* (SiO$_2$)$_{0.76}$(ZrO$_2$)$_{0.24}$ glass: DFT-r2SCAN (remark: a learned potential made the glass) static dielectric constant 6.119
* Ge$_{22}$Sb$_{20}$Se$_{19}$S$_{39}$ glass (at.%): DFT-r2SCAN (remark: a learned potential made the glass) static dielectric constant 15.704